Calculated properties

[r2SCAN] LaPdSbO6 (P312, no. 149): vibrational free energy at 50 K = 68 meV atom⁻¹, vibrational free energy at 100 K = 67 meV atom⁻¹, vibrational free energy at 200 K = 57 meV atom⁻¹, vibrational free energy at 298 K = 41 meV atom⁻¹, vibrational free energy at 600 K = -44 meV atom⁻¹, vibrational free energy at 1000 K = -213 meV atom⁻¹
[r2SCAN + spin-orbit coupling] Al(OH)2Cl·2H2O (C2/c), holes (remark: The holes are so heavy that they may hop rather than move in bands, which the calculation assumes): Seebeck coefficient S at T = 300 K and doping concentration 1e+18 cm⁻³ = 800 uV/K, Seebeck coefficient S at T = 300 K and doping concentration 1e+19 cm⁻³ = 602 uV/K, Seebeck coefficient S at T = 300 K and doping concentration 1e+20 cm⁻³ = 403 uV/K, Seebeck coefficient S at T = 300 K and doping concentration 1e+21 cm⁻³ = 204 uV/K
[r2SCAN + spin-orbit coupling] SiS2 (P2_1/c, no. 14), conduction electrons: largest ratio of power factor to scattering time at 300 K = 13 ×10¹⁰ W/(m K² s), largest ratio of power factor to scattering time at 600 K = 35 ×10¹⁰ W/(m K² s), largest ratio of power factor to scattering time at 900 K = 58 ×10¹⁰ W/(m K² s)
[r2SCAN] Sc11Nb3O24 (P1) (remark: signs depend on the cell's orientation): SHG coefficient d14 = -0.12 pm/V, SHG coefficient d31 = -0.10 pm/V, SHG coefficient d16 = -0.04 pm/V, SHG coefficient d13 = 0.02 pm/V
[r2SCAN] AlPO4 (I-4, no. 82): stiffness matrix element C11 = 68.6 GPa, stiffness matrix element C12 = -28.7 GPa, stiffness matrix element C13 = 14.5 GPa, stiffness matrix element C33 = 66.2 GPa, stiffness matrix element C44 = 17.7 GPa, stiffness matrix element C66 = 23.3 GPa
[r2SCAN] Tl3VO4 (Imm2, no. 44): minimum V–O interatomic distance = 1.71 Å, minimum Tl–O interatomic distance = 2.50 Å
[r2SCAN + spin-orbit coupling] Ag2Al2Te3S (C2), electrons: peak τ-scaled power factor σS²/τ at 300 K under the constraint abs(S) ≥ 100 μV K⁻¹ = 1.7 ×10¹⁰ W/(m K² s), peak τ-scaled power factor σS²/τ at 600 K under the constraint abs(S) ≥ 100 μV K⁻¹ = 4.6 ×10¹⁰ W/(m K² s), peak τ-scaled power factor σS²/τ at 900 K under the constraint abs(S) ≥ 100 μV K⁻¹ = 13 ×10¹⁰ W/(m K² s)
[r2SCAN and r2SCAN+rVV10] SeO2 (Cc, no. 9): largest ωLO among the polar modes = 974 cm-1
[r2SCAN] K3Cu3As2 (R-3m): high-frequency dielectric constant = 7.05, lattice contribution to the permittivity ε_latt = 4.27, refractive index = 2.66, birefringence δ = 0.438, normal-incidence reflectance below the band gap = 0.205, electronic polarizability = 31.2 Å³ per formula unit
[HSE06] thortveitite-type In2Ge2O7, O 1s core-level photoemission: binding energy EB (E_VBM = 0) = 526.83 eV
[r2SCAN] Ca4Bi6O13 (Amm2, no. 38): hole–LO-phonon Fröhlich coupling αh = 3.51, polaron binding energy Ep (holes) = 158 meV, polaronic hole mass = 3.0 m0, average LO phonon energy = 43 meV
[r2SCAN and HSE06] Gd3ScO6 (Cmc2_1, no. 36) (remark: signs depend on the cell's orientation): piezoelectric modulus d15 = 1.2 pC/N, piezoelectric modulus d24 = 8.8 pC/N, piezoelectric modulus d31 = -2.1 pC/N, piezoelectric modulus d32 = 2.3 pC/N, piezoelectric modulus d33 = 0.3 pC/N
[r2SCAN] Sr3MgPdO6 (R-3c, no. 167): root-mean-square displacement of oxygen along the c axis at 298 K = 0.079 Å, rms vibrational amplitude of oxygen in a direction perpendicular to c at 298 K = 0.083 Å
[HSE06] PtF4 (Fdd2, no. 43): high-frequency dielectric constant = 3.06, refractive index = 1.75, birefringence δ = 0.169, normal-incidence reflectance below the band gap = 0.074, electronic polarizability = 6.19 Å³ per formula unit
[r2SCAN + spin-orbit coupling] LaCoAl4 (Pmma, no. 51), holes in the valence band (remark: The undoped crystal's own electrons and holes change the coefficient by 10 μV/K or more up to 10²⁰ per cm³ at 300 K, up to 10²¹ at 600 K and up to 10²¹ at 900 K, and the second set's often at heavier doping and lower temperature too. Those values, of which some even have their sign reversed, hang on the overlap, and on giving electrons and holes the same relaxation time. HSE06 gives these bands no gap): Seebeck coefficient S at T = 900 K and doping concentration 1e+18 cm⁻³ = -8 uV/K, Seebeck coefficient S at T = 900 K and doping concentration 1e+19 cm⁻³ = -8 uV/K, Seebeck coefficient S at T = 900 K and doping concentration 1e+20 cm⁻³ = -5 uV/K, Seebeck coefficient S at T = 900 K and doping concentration 1e+21 cm⁻³ = 22 uV/K
[r2SCAN] Ag6BiF12 (P-1, no. 2) (remark: without LO-TO splitting): top zone-centre optical mode = 442 cm-1